Computed values

Formula; Space group; Case; Functional; Remark; Result
orthorhombic Lu2Ir3Si5; Ibam; after r2SCAN structural relaxation, unit cell with c < a < b; DFT-r2SCAN; -; ⟨vF⟩ 4.03 ×10⁵ m/s
the gas-phase dissociative ionization e⁻ + NHSiMe3 → SiMe3 + NH⁺ + 2 e⁻; -; parent molecule: trimethylsilylaminyl radical; ωB97M-V//ωB97X-D3(BJ); "not checked against measurements; a ground state's spin is unsure"; thermochemical onset at 0 K 17.45 eV
monoclinic HfO2; P21/c; interstitial B, net spin 0 μB at charge +3 and 1 μB at charge +2, in a metastable form at charge +2; HISS + one-dimensional multiphonon theory with HSE06 coupling; "one charge is never the lowest (negative U); from an extrapolated curve; near or past the s-wave limit, so it only shows fast capture; such values missed their lab check badly, and real capture can be far faster"; electron capture cross-section σn at 300 K via direct multiphonon emission, defect charge q = +3 before capture 1.4e-12 cm²
CH3CHCH* → CH3CHC* + H* on the Al-terminated Al3Ti(110) surface; -; -; optB88-vdW//rev-vdW-DF2; not checked against measurements; reaction energy with each species adsorbed separately 0.03 eV
an isolated pair of neutral Mn and Fe atoms; -; lowest electronic state found, head-on collision, by centre-of-mass energy; scalar-relativistic MP2; "not checked against measurements; far from CCSD(T), as second order isn't enough"; "turning-point distance for a collision energy of 10 eV 1.198 Å; turning-point distance for a collision energy of 30 eV 1.072 Å"
reaction Ta(N(CH3)2)3(NH2)* → Ta(HN(CH3)2)(N(CH3)2)2(NH)* on N-terminated ε-TaN(10-11); -; -; RPBE//rev-vdW-DF2; this method puts whole depositions too far uphill; reaction energy with each species adsorbed separately -0.40 eV
rutile polymorph of TiO2; -; (110) film strained 50% of the way to the lattice of RhO2, space group Ima2, the ideal rutile cell's axes a ≤ b; PBEsol on r²SCAN+rVV10 geometries; not checked against measurements; "a-axis Born effective charge averaged over the Ti atoms 6.40 e; average Born effective charge of Ti along the b axis 6.40 e; mean Ti Born charge Z* parallel to the c axis 7.56 e; a-axis Born effective charge averaged over the O atoms -3.20 e; average Born effective charge of O along the b axis -3.20 e; mean O Born charge Z* parallel to the c axis -3.78 e"
extra magnesium atom in phosphosilicate glass with a 1:8 P-to-Si ratio; -; in charge state 0, mean value across supercells; r²SCAN+rVV10 on r²SCAN geometries; "not checked against measurements; the glass is a bond-switching model; a lower path may be missing"; Em (10 Å, from lowest-energy site) 2.93 eV
amorphous SiO2 surface with an OH density of 4.1 nm⁻²; -; "reaction [C7H17NO2Si]H* + Ru(EtCp)2 → [C7H17NO2Si]Ru(EtCp)* + EtCpH (Ru(EtCp)2 = bis(ethylcyclopentadienyl)ruthenium) at a full inhibitor layer of (3-aminopropyl)triethoxysilane (bound by APTES + H* → SiC7H18NO2* + C2H6O; 1.4 per nm²), A = 1.45 nm² per cell"; r²SCAN+rVV10; "an unconfirmed saddle; one patch of a glass that a learned potential made; the slab has a lower form"; "Bader atomic charge of the N atom taking part in the reaction, at the transition state -1.05 e; Bader atomic charge of the H atom taking part in the reaction, at the transition state 0.25 e; Bader atomic charge of the Ru atom taking part in the reaction, at the transition state 0.82 e; Bader atomic charge of the C atom taking part in the reaction, at the transition state -0.11 e"
Pca2_1 Hf0.5Zr0.5O2:(Y,Gd) with 3.12% Y and 3.12% Gd on the cation sublattice and 1.56% charge-compensating V_O on the O sublattice; -; unstressed, one Hf15Zr15YGdO63 SQS, uniform polarization inversion, SA-type oxygen displacement across the cation planes, Pbcm structure on the path; r²SCAN+rVV10; 4f levels left out; "volume per cation site (TS) 33.16 Å3; theoretical VBM–CBM gap (at the transition state) 3.8 eV"
wet-etch step in which HCl in water breaks the Ti-O bond of the TiO2 cluster model Ti(OH)2F-OTi(OH)3; -; via initial addition of the incoming ligand to the metal, 1 M etchant as a preformed complex, 3 added explicit waters; ωB97M-V/SMD//B3LYP-D4; "this method missed its lab check; includes the metal's uptake of water; the metal may hold too few waters; forms with a further bridge, which can be much lower, were left out"; ΔG of the product complex vs. separated reactants (25 °C) 3.3 kJ mol⁻¹
fcc lanthanum; -; r2SCAN-relaxed structure; LAK; "the structure isn't fully relaxed; the lattice has imaginary phonons at 295 K in one or more functionals"; "ballistic conductance per unit area across the (001) plane 0.913 ×10¹⁵ S/m²; ballistic conductance per unit area across the (110) plane 0.903 ×10¹⁵ S/m²; ballistic conductance per unit area across the (111) plane 0.924 ×10¹⁵ S/m²"
rhombohedral LN; R3c; Cr_Li, chemical potentials referenced to the elemental phases; DFT-HSE06; "an unsure finite-size correction; a hybrid suits this metal reservoir poorly; not checked against measurements"; formation energy at the VBM for charge state +5 -10.11 eV
NH2/NH-terminated amorphous Si3N4 (4.3 NH2/nm², 4.3 NH/nm²); -; "reaction Mo(CO)6 → MoC6O6(NH2)* (in which the surface's Si-N bond parts, with what it took from the surface in brackets) at a full inhibitor layer of pivalic acid (bound by tBuCOOH + NH2* → C5H9O2* + NH3; 3.4 per nm²), A = 1.16 nm² per cell"; optB88-vdW//r²SCAN+rVV10; "not checked against measurements; from a constrained structure, not a true saddle; its edge-sharing tetrahedra may be unusually reactive; one patch of a glass that a learned potential made; the slab has a lower form"; "ΔETS (vs. separated reactants) 4.78 eV; energy barrier with respect to the adsorbed state 5.27 eV; increase in TS energy caused by the inhibitor, relative to the uninhibited surface, each at its best site 3.87 eV"
GaN (wurtzite, V_Ga + O_N pair at the 180° DW, wall plane (21-30)); -; an IDB* broken by a kink at every 2.5 cells, which steps forward by shifting these kinks along, carrying one defect of charge -2 on every 87 Å² of wall, placed at (0.333, 0.667, 0) and (-0.333, 0.333, 0) in the cell of the non-polar parent; HSE06 on r²SCAN+rVV10 geometries; "not checked against measurements; uncorrected for its images' field, which can attract the wall"; "Eb to the domain wall (positive if attractive) 0.589 eV; magnitude of the defect energy difference between the two domains 0.000 eV"
Mo(acac)2(ad) → Mo(CH3C(O)CC(CH3)O)(acac)(ad) + H(ad) on the (110) face of molybdenum; -; acac: acetylacetonate; harmonic transition-state theory on optB88-vdW//rev-vdW-DF2; the same calculation in rev-vdW-DF2 missed its lab check on barriers; "log10 k_fwd (s⁻¹) at 200 °C 1.5; log10 k_fwd (s⁻¹) at 300 °C 3.5; log10 k_fwd (s⁻¹) at 400 °C 5.0; log10 of the backward rate constant in site⁻¹ s⁻¹ at 300 °C and unit coverages -2.0"
Hf0.5Zr0.5O2:Ca (3.12 cat%) in the monoclinic P21/c phase with compensating V_O on 1.56% of sites; -; epitaxially strained to the (001) plane of the polar phase at +2% biaxial strain, in its own lowest-energy orientation, single Zr16Hf15CaO63 SQS; HSE06 on r²SCAN+rVV10 geometries; not checked against measurements; energy above the polar Pca2_1 film -90.0 meV per formula unit
amorphous oxide with a metal composition of In:Ga:Zn = 1:2:1; -; "O atom (bonded to 1 In, 1 Ga and 1 Zn; 2.89 Å from the defect) at an O vacancy holding one H (charge -1; as H on metal; the missing O was bonded to 1 In, 2 Ga and 1 Zn; nearest metals Ga at 1.6 Å, In at 1.8 Å, Ga at 2.1 Å, Zn at 2.6 Å and Zn at 3.6 Å)"; DFT-r2SCAN; "not checked against measurements; a learned potential made the glass; metals trap two of the electrons, and in HSE06 such forms are almost never as stable as charge +1; without the cell's charged background, about 0.2 eV higher per unit of positive charge; with the core hole its sign may differ"; "O 1s BE shift (initial state only) vs. mean O BE of the defect-free film -0.48 eV; defect-induced initial-state shift in the O 1s binding energy of the same atom -0.43 eV"
the aqueous conversion of [Ge(H2O)4]²⁺ (distorted seesaw, singlet) to [Ge(H2O)3]²⁺ (trigonal pyramidal, singlet); -; balanced by liquid water; ωB97M-V/SMD//B3LYP-D4 with no outer waters; not checked against measurements; standard-state Gibbs free energy change (25 °C) 7.1 kJ mol⁻¹
monoclinic HfZrO4 (HZO); Pc; Ga_Hf, total spin moment of 2 μB in the +1 charge state and 1 μB in the 0 charge state, with a metastable structure in the 0 charge state; DFT-r2SCAN; "the same atoms are lower as another defect; one charge would lose its carrier to a band; such values missed their lab check"; "ħΩ (charge +1, +1/0 configuration coordinate) 19 meV; ΔE_rel at q = 0, initial geometry q = +1 0.94 eV; Huang–Rhys S of the final charge state 0 after a vertical transition at the geometry of charge state +1 26; ħΩ (charge 0, +1/0 configuration coordinate) 29 meV; FWHM at 0 K of the luminescence from electron capture by a centre of charge +1 0.45 eV"
MoSi2; I4/mmm; Zr on Si's site; RPBE + defect scattering theory; "not checked against measurements; only the initial slope, as a whole at.% may add far less"; direction-averaged residual resistivity per atomic percent in the dilute limit 19.2 μΩ cm per at.%
C; Fd-3m; Ge on C's site next to O on C's site, in its lowest form at each charge; DD-r²SCAN; -; "relaxation volume in charge state 0 12.3 Å3; min. slope of formation energy vs. (001) biaxial tensile strain across orientational variants of the defect, charge 0 -794 meV/%; largest (most positive or least negative) strain derivative of the formation energy among defect orientations, (001) biaxial tension, q = 0 -349 meV/%; dE_f/dε for uniaxial stress ∥ [110] (ε > 0 in tension, q = 0, min. over orientations) -504 meV/%; strain derivative of the defect formation energy for uniaxial stress along [110] (tensile strain positive), charge state 0, maximum over defect orientations -80 meV/%"
isolated Cr⁰–Ni⁰ atom pair; -; lowest state found, classical two-body scattering using the repulsive portion of V(R), COM collision energy; scalar-relativistic ωB97M-V; not checked against measurements; "σMT(E = 100 eV) 3.04 Å²; σMT(E = 300 eV) 1.89 Å²; σMT(E = 1000 eV) 1.02 Å²; σMT(E = 3000 eV) 0.541 Å²"
dissociative ionization of gaseous SeI by electron impact to form Se⁺ + I + 2 e⁻; -; -; CCSD(T)//ωB97X-D3(BJ); not checked against measurements; thermochemical onset at 0 K 11.47 eV